Calculated properties

Palladium-site indium in NbPd2 (Immm) (1 in 18) was studied in HSE (remark: doubtful: it includes the strain energy of another functional's geometry), where its substitution energy E_sub equals 0.38 eV.

The (100) surface of CaAg2Zn2 (I4/mmm) (6.2 Å film) was studied in GGA-PBEsol, where its workfunction equals 3.70 eV.

Neutral antisite iridium on the zinc sublattice in Y2Ir3Zn (R-3m) (24-atom cell) was studied in PBEsol+U, where its electronic density of states near the Fermi level (within about 0.4 eV) equals 0.685 states/eV per atom.

Si substituting for Al (7-fold site) in SrCu2Al3 (Cmcm) (1 in 12) was studied in r²SCAN, where its unit cell dimension a equals 10.49 angstrom, its cell length b equals 8.100 angstrom, its lattice constant c equals 5.112 angstrom, its ⟨d⟩ from the doped site to its 7 NNs equals 2.588 angstrom and its relative variation of the volume per atom equals -1.041 %.

the YIrGa(001) surface (Pnma) (3.8 Å film) was studied in r2SCAN+SOC, where its surface energy σ equals 1.34 J/m².

Sc2Ir3Rh3B4 (P2/m) was studied in SOGGA11, where its electronic density of states near the Fermi level (within about 0.4 eV) equals 0.387 states/eV per atom.

Indium-site lead (site 1 of 2) in InAlP2 (Aem2) (1 in 8) was studied in PET-MAD-S 1.6 (machine-learned potential), where its substitution energy E_sub equals 1.42 eV.

the Ba5Zn4Ga(110) surface (P4/mmm) (8.5 Å film) was studied in r²SCAN, where its mean nearest-neighbor separation equals 3.424 angstrom, its extent of the slab's atomic coordinates along the surface normal equals 5.801 angstrom and its minimum distance between any two atoms equals 3.320 angstrom.

Within r²SCAN, tin-site antimony in HfCuSn (I4/mmm) (1 in 10) is found to have a substitution energy E_sub of -0.35 eV.

Within PET-OMat-S (machine-learned potential), Nb2MoGe6 (C222) is found to have a formation energy from the elements of -0.25 eV/atom.

Within r²SCAN, Sc4TeSe3 (Pmmm) is found to have a unit cell dimension a of 3.941 angstrom, a cell length b of 5.587 angstrom and a lattice constant c of 7.885 angstrom.

Within r²SCAN, LaIrPdGa2 (P4/nmm) is found to have an electronic density of states near the Fermi level (within about 0.2 eV) of 0.787 states/eV per atom.

BaCoNiP2 (I-4m2) was studied in GGA-PBEsol, where its bulk modulus B_0 equals 87 GPa.

silver tetrabromomercurate(II) (Ag2HgBr4) (I-42m) was studied in r²SCAN, where its hole effective mass m_h* harmonically averaged over directions equals 0.788 m_0.

Within RS-DDH, indium-site cadmium in ZrAuIn (F-43m) (1 in 8) is found to have a computed occupied-unoccupied gap of 0.000 eV.

Within HISS, the (110) surface of Y2PtIn (P4/mmm) (5.0 Å film) is found to have an electronic density of states near the Fermi level (within about 0.2 eV) of 0.654 states/eV per atom.

Within r²SCAN, the half-Heusler ScNiBi(110) surface (10.9 Å film) is found to have a mean nearest-neighbor separation of 2.598 angstrom, an extent of the slab's atomic coordinates along the surface normal of 9.219 angstrom and a minimum distance between any two atoms of 2.425 angstrom.

Cobalt-site iron (next to 2 Cu and 6 Sn) in Co2AuCu3Sn6 (P312) (1 in 6) was studied in WC (remark: doubtful: it includes the strain energy of another functional's geometry), where its substitution energy E_sub equals 0.54 eV.

Cu substituting for Mn in MnSe (I-4m2) (1 in 16) was studied in r²SCAN, where its computed width of the largest electronic gap close to E_F equals 1.785 eV and its computed occupied-unoccupied gap equals 0.000 eV. In the lab, undoped MnSe (NaCl type, Fm-3m) shows a band gap of 2.5 eV.

the RhAsP(100) surface (P21) (16.2 Å film) was studied in HSE12, where its E_vac − E_CBM equals 5.19 eV.

the Ga5NAs4(100) surface (Imm2) (5.8 Å film) was studied in r²SCAN, where its surface energy σ equals 0.70 J/m².

Within r2SCANh, a neutral B vacancy in B4PAsSb2 (I-42m) (32-atom cell) is found to have a computed occupied-unoccupied gap of 0.000 eV.

Cd substituting for Ag in NiAgCu2In2 (P3m1) (1 in 6) was studied in DFT-LDA, where its electronic density of states near the Fermi level (within about 0.4 eV) equals 0.335 states/eV per atom.

Within r²SCAN, titanium-site arsenic in tetragonal lead(II) titanate (1 in 8) is found to have a substitution energy E_sub of 7.42 eV.